* clean p(2×2)-reconstructed Si0.5Ge0.5(100) surface with asymmetric dimers, B atom (in BCl2; bonded to 2 Cl, and to Ge of the surface) of reacted BCl3 (split into BCl2 (on Ge) and Cl (on Si)), 0.82 nm⁻² coverage: r2SCAN on r2SCAN+rVV10 geometries (remark: one random arrangement of the alloy; other products may be lower; less sure, as electrons probably drifted into a level that the hole pulls down) Bader atomic charge q(B) in the core-hole final state, hole charge counted 0.09 e, Bader electrons gained by the adsorbate upon core-hole creation (overestimates the charge transfer) 0.92